{"compound": "InMn₂W", "space_group": "P4/mmm", "method": "MACE-MPA-0 (machine-learned potential)", "enthalpy of formation [eV/atom]": 0.14}
{"compound": "GeIn₄STe₆", "space_group": "P3̄m1", "method": "LDA", "remark": "doubtful: it includes the strain energy of another functional's geometry", "enthalpy of formation [eV/atom]": -0.22}